Simulation summary

At the DFT (PBEsol) level, CoCu₄ in P1̄, #2 shows a heat of formation of 0.13 eV atom⁻¹.

According to PET-MAD-S 1.6 (machine-learned potential), Mg₂AsI in R3m, #160 has a heat of formation of -0.82 eV atom⁻¹.

According to r2SCAN meta-GGA, Ga4As3Sb in R3m has a heat of formation of -0.37 eV atom⁻¹.

At the optB88-vdW level, NaBiO₂ in P4mm, #99 shows a heat of formation of -1.43 eV atom⁻¹.

At the LDA+SOC level, GaB₃N₂As₂ in Pmm2, #25 (remark: doubtful: it includes the strain energy of another functional's geometry) shows a heat of formation of 0.08 eV atom⁻¹.

At the WC level, ScIn3O6 in R3 (remark: doubtful: it includes the strain energy of another functional's geometry) shows a heat of formation of -2.11 eV atom⁻¹.

At the SevenNet-0 (machine-learned potential) level, Sn₂CSi₂ in R3m, #160 shows a heat of formation of 0.63 eV atom⁻¹.

At the r2SCAN meta-GGA level, SiGe₅N₈ in Pm, #6 (remark: doubtful: it includes the strain energy of another functional's geometry) shows a heat of formation of -0.35 eV atom⁻¹.